Simulation summary

orthorhombic CdIn2SiN4(110) surface (Pmn21)
functional: the study of adsorption in HSE06+D4 (starting from r2SCAN's structures)
HSE06+D4 adsorption energy of oxygen: 2.32 eV
HSE06+D4 adsorption energy of sulfur: -0.72 eV
ΔE_O* − ΔE_S* at the HSE06-D4 level: 3.04 eV

V2Cd2C (P-3m1), (0001) surface, slab: large
functional: the study of adsorption in HSE06+D4 (starting from r2SCAN's structures)
HSE06+D4 adsorption energy of oxygen: 1.68 eV

cubic Nb3Ag(211) surface (Pm-3n)
functional: the study of adsorption in HSE06+D4 (starting from r2SCAN's structures)
HSE06+D4 adsorption energy of oxygen: -3.01 eV

cubic RuSeS(100) surface (P213)
functional: the study of adsorption in HSE06+D4 (starting from r2SCAN's structures)
HSE06+D4 adsorption energy of oxygen: 1.44 eV
HSE06+D4 adsorption energy of sulfur: 0.45 eV
ΔE_O* − ΔE_S* at the HSE06-D4 level: 0.99 eV

orthorhombic ZnIn2GeN4(110) surface (Pmn21)
functional: the study of adsorption in HSE06+D4 (starting from r2SCAN's structures)
HSE06+D4 adsorption energy of oxygen: 2.17 eV
HSE06+D4 adsorption energy of sulfur: -0.91 eV
ΔE_O* − ΔE_S* at the HSE06-D4 level: 3.08 eV

tetragonal La2Pb5Sn3(001) surface (P4/mmm)
functional: the study of adsorption in HSE06+D4 (starting from r2SCAN's structures)
HSE06+D4 adsorption energy of oxygen: 0.81 eV

BaPo (Fm-3m), (100) surface
functional: the study of adsorption in HSE06+D4 (starting from r2SCAN+rVV10's structures)
HSE06+D4 adsorption energy of oxygen: 1.44 eV
HSE06+D4 adsorption energy of sulfur: 0.14 eV
ΔE_O* − ΔE_S* at the HSE06-D4 level: 1.30 eV

HgCd3Te4 (I-42m), (102) surface
functional: the study of adsorption in HSE06+D4 (starting from r2SCAN+rVV10's structures)
HSE06+D4 adsorption energy of oxygen: 2.24 eV
HSE06+D4 adsorption energy of sulfur: 0.65 eV
ΔE_O* − ΔE_S* at the HSE06-D4 level: 1.59 eV